compound, case, theory, remark, O 1s BE shift vs. mean O BE of the defect-free film [eV]
amorphous In-Zn mixed oxide with a molar In-to-Zn ratio of 1:2, "O atom (neighbours In at 2.05 Å (which has 4 O), In at 2.15 Å (5 O), In at 2.27 Å (5 O); 2.35 Å from the defect) at an O vacancy (charge +2; the missing O was bonded to 2 In and 2 Zn; nearest metals Zn at 2.2 Å, In at 2.5 Å, Zn at 2.6 Å, In at 2.6 Å and Zn at 3.3 Å)", HSE06 ΔSCF on r2SCAN geometries, "not checked against measurements; a learned potential made the glass; without the cell's charged background, about 0.2 eV higher per unit of positive charge", 0.06